According to HISS, a substitutional fluorine impurity (F_O) in amorphous InGaZnO4 prepared by melt quenching at 3 K/ps (first shell of the O site before the defect is introduced: Zn at 1.98 Å, In at 2.15, 2.17 and 2.19 Å) (remark: a learned potential made the glass; not checked against measurements; one site in one model) has a Fermi level, counted upwards from the conduction band minimum, at which the ion takes two electrons and parts into a neutral O vacancy and a distant ion (charge +1) of 0.58 eV.